Computed values

| formula | space group | theory | result |
|---|---|---|---|
| Rb2S6U2Zr | C2/m | r²SCAN+rVV10 | states at the Fermi level per eV per atom of its element (U 6d) 0.059; states at the Fermi level per eV per atom of its element (U 5f) 0.48; states at the Fermi level per eV per atom of its element (Zr 4d) 0.099; states at the Fermi level per eV per atom of its element (S 3p) 0.027 |
| Cu3LaY2 | P4/mmm | r2SCAN | states at the Fermi level per eV per atom of its element (La 5d) 1.24; states at the Fermi level per eV per atom of its element (La 4f) 0.12; states at the Fermi level per eV per atom of its element (Y 4d) 0.73; states at the Fermi level per eV per atom of its element (Cu 3d) 0.11 |
| Ag2AlMg6 | Immm | r2SCAN | states at the Fermi level per eV per atom of its element (Ag 4d) 0.027; states at the Fermi level per eV per atom of its element (Al 3p) 0.48 |
| GaIrPdSnSr | P4/nmm | r2SCAN | states at the Fermi level per eV per atom of its element (Sn 5p) 0.58 |
| Ba3Ga4Rh2 | C2/m | r2SCAN | states at the Fermi level per eV per atom of its element (Ba 5d) 0.55; states at the Fermi level per eV per atom of its element (Rh 4d) 0.52; states at the Fermi level per eV per atom of its element (Ga 4s) 0.055; states at the Fermi level per eV per atom of its element (Ga 4p) 0.59 |
| NSc2Sn | R-3m | r2SCAN | states at the Fermi level per eV per atom of its element (Sc 3d) 0.43; states at the Fermi level per eV per atom of its element (Sn 5s) 0.017; states at the Fermi level per eV per atom of its element (Sn 5p) 0.13; states at the Fermi level per eV per atom of its element (N 2p) 0.024 |
| Ru3Ti4Zn | Pmmm | r2SCAN | states at the Fermi level per eV per atom of its element (Ti 3d) 0.37; states at the Fermi level per eV per atom of its element (Ru 4d) 0.13; states at the Fermi level per eV per atom of its element (Zn 3d) 0.012 |
| Sr2CoRhO6 | C2/m | r²SCAN+U | states at the Fermi level per eV per atom of its element (Sr 4d) 0.033; states at the Fermi level per eV per atom of its element (Co 3d) 0.14; states at the Fermi level per eV per atom of its element (Rh 4d) 0.96; states at the Fermi level per eV per atom of its element (O 2p) 0.18 |
| Ga4Ge4La3 | Immm | r2SCAN | states at the Fermi level per eV per atom of its element (La 5d) 0.57; states at the Fermi level per eV per atom of its element (La 4f) 0.13; states at the Fermi level per eV per atom of its element (Ga 4s) 0.11; states at the Fermi level per eV per atom of its element (Ga 4p) 0.21; states at the Fermi level per eV per atom of its element (Ge 4s) 0.11; states at the Fermi level per eV per atom of its element (Ge 4p) 0.19 |
| Ga13Al3 | P1 | r2SCAN | states at the Fermi level per eV per atom of its element (Ga 4s) 0.092; states at the Fermi level per eV per atom of its element (Ga 4p) 0.23; states at the Fermi level per eV per atom of its element (Al 3p) 0.19 |
| BaCa2MgIn4 | R-3m | r2SCAN | states at the Fermi level per eV per atom of its element (Ba 5d) 0.70; states at the Fermi level per eV per atom of its element (Ca 3d) 0.22; states at the Fermi level per eV per atom of its element (In 5s) 0.050; states at the Fermi level per eV per atom of its element (In 5p) 0.26 |
| AgSSbSe | P4/mmm | r2SCAN | states at the Fermi level per eV per atom of its element (Ag 4d) 0.13; states at the Fermi level per eV per atom of its element (Sb 5s) 0.015; states at the Fermi level per eV per atom of its element (Sb 5p) 0.29; states at the Fermi level per eV per atom of its element (Se 4p) 0.28; states at the Fermi level per eV per atom of its element (S 3p) 0.11 |